{"compound": "dihafnium nitride", "space_group": "#58", "method": "HSE06", "remark": "doubtful: it includes the strain energy of another functional's geometry", "relative energy vs. the P-3m1 polymorph [meV per atom]": 10.52}
{"compound": "SrAg2Se2", "space_group": "#166", "method": "PBEsol", "relative energy vs. the P-3m1 polymorph [meV per atom]": 66.47}